[HSE06 on r2SCAN geometries] amorphous ternary oxide containing indium and gallium in a mole ratio of 1 to 5, Ga atom (bonded to 5 O; 3.72 Å from the defect) at an O vacancy holding two H (charge +2; as one H on metal and a hydroxyl; the missing O was bonded to 3 Ga; nearest metals Ga at 1.9 Å, Ga at 2.2 Å, Ga at 2.3 Å, In at 3.5 Å and Ga at 3.7 Å) (remark: such values missed their lab check; a learned potential made the glass): nuclear quadrupole coupling constant C_Q of ⁷¹Ga = 13.7 MHz
[r2SCAN meta-GGA] amorphous ternary oxide containing gallium and zinc in a mole ratio of 5 to 1, Ga atom (neighbours O at 1.82, 1.86 and 1.88 Å; H at 1.55 Å; nearest metal Ga at 3.14 Å; 1.55 Å from the defect) at an O vacancy holding one H (charge +1; as H on metal; the missing O was bonded to 3 Ga; nearest metals Ga at 1.8 Å, Ga at 2.3 Å, Ga at 3.1 Å, Zn at 3.1 Å and Ga at 3.5 Å) (remark: such values missed their lab check; a learned potential made the glass): nuclear quadrupole coupling constant C_Q of ⁷¹Ga = -24.4 MHz, η_Q = 0.18
[LAK on r2SCAN geometries] amorphous ternary oxide containing indium and gallium in a mole ratio of 1 to 2, Ga atom (bonded to 4 O; 2.59 Å from the defect) at interstitial H (charge -1; as H on metal; nearest metals Ga at 1.6 Å, Ga at 2.2 Å, Ga at 2.6 Å, In at 2.8 Å and Ga at 3.1 Å) (remark: such values missed their lab check; a learned potential made the glass; usually not the lowest form at this charge): nuclear quadrupole coupling constant C_Q of ⁷¹Ga = 20.2 MHz
[HSE06 on r2SCAN geometries] amorphous In-Ga-Zn-O (In:Ga:Zn = 1:4:1), Ga atom (bonded to 4 O; 3.71 Å from the defect) at interstitial H (charge -1; as H on metal; nearest metals Ga at 1.7 Å, Zn at 1.8 Å, Ga at 2.8 Å, Ga at 3.0 Å and Ga at 3.1 Å) (remark: such values missed their lab check; a learned potential made the glass; usually not the lowest form at this charge): nuclear quadrupole coupling constant C_Q of ⁷¹Ga = 13.2 MHz